Calculated properties

Formula, Symmetry, Case, Functional, Remark, Result
HCOOH adsorbed on Ir(111) precovered with 1.9 (EtCp) per nm², -, 1.61 nm² cell, rev-vdW-DF2, this method missed its lab check on clean surfaces, adsorbate binding energy (negative = attractive) -0.61 eV
"SrTiO3 in the perovskite structure with 2 Na and 2 Ta substituting for Sr and Ti, respectively, per 8 f.u.", -, "one quasirandom supercell, relaxed to zero stress, Cm, pseudocubic axes chosen so that a ≤ b ≤ c", DFT (PBEsol), "the same calculation in r2SCAN+rVV10 missed its lab check; the cell is polar, so this may be a frozen ferroelectric's response; omits the quantum motion that keeps real SrTiO3 non-polar", a-axis soft-mode frequency 127 1/cm; frequency of the soft mode polarized along b 137 1/cm; polar soft-mode frequency ωSM along c 137 1/cm; ratio of the soft-mode dielectric strength to the ionic permittivity along a 0.13; soft-mode share of the b-axis lattice permittivity 0.11; soft-mode fraction of the ionic dielectric constant along c 0.11
wurtzite GaN, -, "In on the Ga site adjacent to Cd on the Ga site, charge +1, spin 1, about C1 symmetry, nucleus: Ga with 4 N at 1.93 to 1.96 Å, 1.96 Å from the atom with the most spin", r2SCAN on HSE06 geometries, -, CQ(⁶⁹Ga) 10.6 MHz; ∫(ρ↑ − ρ↓) dV over the atom's Voronoi cell -0.002 electrons
Si3N4 on the polar faces of Al0.25Ga0.75N, -, Ga atom (bonded to 3 N at 2.01 to 2.03 Å; 1.8 Å from the defect's centre; 5.8 Å into the Al0.25Ga0.75N from the interface at the metal face (0001) of Al0.25Ga0.75N) at an N vacancy (charge 0; spin moment 1 μB; 5.8 Å into the Al0.25Ga0.75N from the interface at the N face (000-1) of Al0.25Ga0.75N) in a stack, PBEsol ΔSCF on HSE06 geometries, atoms' shifts narrowly missed their lab check; one small model of the interface, initial-state Ga 2p CLS vs. the mean line of the defect-free Al0.25Ga0.75N interior -0.07 eV; contribution of final-state effects to the gallium 2p XPS peak shift from the mean position inside the Al0.25Ga0.75N without the defect -0.54 eV
an O vacancy in amorphous In-Ga oxide (In:Ga = 1:2), -, 180-atom sample no. 4, r2SCAN + transition-state theory, a learned potential made the glass; not checked against measurements; corrected for the glass's own relaxation, "log10 of the diffusion pre-exponential factor D0 in cm²/s, charge state +2, 100 to 400 °C -2.0"
HfZrO4, Pc, "La on Zr's site next to W on Hf's site, polar orthorhombic phase, Hf and Zr in alternate (001) planes, charge -1, spin 1, about C1 symmetry, nucleus: O with 1 W at 2.10 Å, 2 Zr at 2.15 to 2.32 Å and 1 Hf at 2.21 Å, 2.1 Å from the atom with the most spin", PBEsol on HSE06 geometries, -, ¹⁷O isotropic hyperfine coupling constant 1.64 MHz; electron–nuclear dipolar coupling constant T for ¹⁷O (A∥ = A_iso + 2T) 1.71 MHz; e²qQ/h for ¹⁷O -1.60 MHz; ∫(ρ↑ − ρ↓) dV over the atom's Voronoi cell 0.062 electrons
cubic SrTiO3, Pm-3m, "Bi on Ti's site, in the growth that favours it most, with chemical potentials relative to the elements of -1.73 eV for Bi and -8.87 eV for Ti", r2SCAN with HSE06 band edges, not checked against measurements, ΔEf(q = +1) with the Fermi energy at the VBM -0.67 eV; ΔHf (EF = E_VBM + Eg/2) 1.00 eV
the gas-phase ligand exchange TaH3(CH3O)2 + AlH3 → TaH4(CH3O) + AlH2(CH3O), -, -, ωB97M-V//ωB97X-D3(BJ), -, Eckart tunneling correction factor for the highest transition state at 100 °C 1; Eckart tunneling correction factor for the highest transition state at 200 °C 1; Eckart tunneling correction factor for the highest transition state at 300 °C 1; Eckart tunneling correction factor for the highest transition state at 400 °C 1
polar orthorhombic (Pca21) ZrO2 with Ba on 6.25% of the cation sites and compensating vacancies on 3.12% of the O sites, -, "(001) film at 0% biaxial strain, one quasi-random Zr30Ba2O62 cell, uniform polarization reversal with oxygen crossing the cation planes, through Pbcm", DFT (r2SCAN), the same calculation in r2SCAN+rVV10 missed its lab check; real films switch at far lower fields, "intrinsic switching field from the maximum slope of the energy path, forward 15.4 MV/cm; theoretical intrinsic coercivity from the steepest slope of the polarization-reversal path, backward 15.2 MV/cm"
added sulfur atom in amorphous WN, -, "in one cell, at the most stable site, with nearby atoms W 2.50, W 2.52, W 2.53, W 2.59, N 2.63, W 2.65, N 2.70, W 2.77, N 2.80 Å away, without zero-point energy", DFT (r2SCAN), not checked against measurements; a learned potential made the glass, energy of solution per solute atom at the most favorable site with respect to gas-phase triplet S2 -1.05 eV
Ru(acac)2(CO)2* → Ru(CH3C(O)CHC(CH2)O)(acac)(CO)2* + H* on O-modified Ru(0001) (O coverage 7.5 nm⁻²), -, "1.59 nm² cell, acac: acetylacetonate", rev-vdW-DF2, this method missed its lab check on clean surfaces' barriers; any barrier to entering the layer is left out, TS energy vs. gas-phase reactant -1.84 eV
amorphous indium gallium oxide with an atomic In:Ga ratio of 1:1, -, "O atom (bonded to 2 In and 2 Ga; 2.79 Å from the defect) at an O vacancy with one H 3.2 Å away (charge -1; as H on metal; the missing O was bonded to 1 In and 2 Ga; the metals nearest to the vacant site are In at 1.7 Å, Ga at 1.7 Å, Ga at 2.2 Å, Ga at 2.6 Å and Ga at 3.5 Å)", HSE06 on r2SCAN geometries, "such values missed their lab check; a learned potential made the glass; metals trap two of the electrons, and in HSE06 such forms are almost never as stable as charge +1; includes a lasting rearrangement of the glass", ¹⁷O quadrupole coupling C_Q (eQV_zz/h) -2.78 MHz
amorphous In-Ga-Zn oxide (In:Ga:Zn = 1:3:2), -, "O atom (bonded to 1 Ga and 2 Zn at 1.82 to 1.99 Å) (the higher in coupling of 2 such), defect-free, quenched sample 6", HSE06 on r2SCAN geometries, such values missed their lab check; a learned potential made the glass, ¹⁷O quadrupole coupling C_Q (eQV_zz/h) 4.53 MHz
otherwise clean InAs(110) surface, -, "reaction Cl* + H* → HCl(g) (recombinative desorption) at two bonded surface atoms (In-Cl and As-H), 1.57 nm² surface cell", r2SCAN+rVV10, -, change in activation barrier due to zero-point energy -0.09 eV; ZPE(separated products) − ZPE(initial state) -0.04 eV
amorphous Ta2O5 with 4.7 OH per nm², -, "reaction O-H* + O-Zr(C5H5)(NMe2)2* → (O)2Zr(C5H5)(NMe2)* + HNMe2 (later ligand exchange; following O-H* + ZrCp(NMe2)3 → O-Zr(C5H5)(NMe2)2* + HNMe2; the grafted Zr is bonded to one O of the surface; one surface proton has also moved), 1.27 nm² cell", rev-vdW-DF2//r2SCAN+rVV10, r2SCAN+rVV10 missed its lab check on barriers; a higher saddle may lie on the way; one patch of a glass that a learned potential made; the forward barrier counts from a state in which a bond has already changed; the saddle covers only a later part of the step; the saddle covers only part of the step; the saddle may be that of another motion; the starting surface has a lower form, reverse barrier from the adsorbed products 0.64 eV
NiSi2, Fm-3m, "Si vacancy adjacent to interstitial W, in a hole beside the vacant site", LAK + defect scattering theory, not checked against measurements; the real crystal may never be dilute in its defects, specific residual resistivity (dilute limit) 32.9 μΩ cm per at.%
β-Ga2O3, C2/m, "vanadium (V, which isn't a vacancy) on Ga's site, charge 0, spin 1, on the Ga site with 6 O at a mean 2.00 Å, about Cs symmetry, nucleus: Ga with 6 O at 1.94 to 2.08 Å, 3.05 Å from the atom with the most spin, mean of 2 alike", hybrid DFT (HSE06), -, CQ(⁶⁹Ga) 9.35 MHz; η_EFG 0.38; ∫(ρ↑ − ρ↓) dV over the atom's Voronoi cell 0.005 electrons; integrated s spin density inside the atomic PAW sphere 0.004 electrons; site-projected net spin of p character (PAW sphere) 0.001 electrons
HfC, Fm-3m, "Pd migration by the vacancy mechanism, on C's site, paired with a vacancy of C", PBEsol on r2SCAN geometries, not checked against measurements, binding energy of the solute–vacancy pair (positive values mean binding) 0.19 eV
the intermediate in the aqueous cleavage of the Al-N bond of Al(NH2)2(NH3)-NHAl(NH2)2(NH3) (a cluster model of AlN) by H2O2 (keeping its O-O bond), -, "3 further explicit waters, etchant at 1 mol/L, a path on which the metal first binds the new group; at this point: with the bond whole and a new group other than water on the metal", ωB97M-V/SMD//B3LYP-D4, -, Al(central)–N(leaving) Wiberg index 0.41; intrinsic atomic orbital (IAO) charge on the Al center 1.35 e; leaving-nitrogen IAO charge -0.99 e
MoF6* → MoF5* + F* on Mo(110) with 10.7 × 10¹⁴ F atoms/cm² present beforehand, -, surface cell area 1.12 nm², rev-vdW-DF2, "this method puts whole depositions too far uphill; the layer rearranges into a higher form than its reference, and a lower one may exist; an adsorbed state may be short-lived; it may split as it lands; the layer has a lower arrangement that the search missed", "reaction energy relative to isolated adsorbed species, without coadsorbate interactions -1.23 eV"
α-cristobalite SiO2(101) slab bearing 4.9 single silanols (≡Si-OH) per square nanometer of surface, -, "loss peak (mostly the O-H stretch of weakly hydrogen-bonded OH bonded to Si; the higher in wavenumber of 2 such) in the infrared difference spectrum (after less before, reacting groups only, field normal to the surface, 20 cm-1 line width) of the step O-H* + Mo(NMe2)4 → O-Mo(NMe2)3* + HNMe2, cell area 1.6 nm²", r2SCAN+rVV10, such values missed their lab check in r2SCAN+rVV10; the product may have lower forms, harmonic frequency 3773 1/cm
O vacancy with added 2 H near the interface of amorphous Al2O3 on SnO(001), -, "in the SnO, 2.7 Å away from interface 1", HISS, one site in one model; shallow levels aren't counted; the passivant doesn't stay bonded at the defect; includes a wider rearrangement of the stack, charge state with minimum formation energy at the SnO VBM 3 e; stable charge state at the CBM of SnO 2 e
4H-SiC, P6_3mc, "Ti on the Si site adjacent to As on the Si site, 4H polytype, charge 0, spin 1/2, on the hexagonal site of Si and the quasi-cubic site of Si, about Cs symmetry, nucleus: C with 2 Si at 1.86 Å, 1 As at 1.89 Å and 1 Ti at 2.13 Å, 2.13 Å from the atom with the most spin", PBEsol on HSE06 geometries, -, carbon-13 contact hyperfine coupling -6.72 MHz; dipolar ¹³C hyperfine coupling constant T (A∥ = a_iso + 2T) 0.87 MHz; ∫(ρ↑ − ρ↓) dV over the atom's Voronoi cell 0.025 electrons
RhSi, Pnma, "Ga diffusion via vacancies, Si-substitutional, in a pair with V_Si, axes chosen so that c > a > b, rich limits at Δμi = 0 or zero vacancy formation energy, whichever is reached first, without other compounds", PBEsol on r2SCAN geometries, the same calculation in r2SCAN missed its lab check; diffusion in real samples may be far faster, diffusion activation energy at the equilibrium vacancy concentration under Rh-rich conditions 2.36 eV; diffusion activation energy at the equilibrium vacancy concentration under Si-rich conditions 4.13 eV